At the DFT-PBE level, NbO₈TaY₂ [P1] (SL with (m, n) = (2, 2)) shows an average distance between Ta and its 7 nearest neighbours of 2.082 angstrom.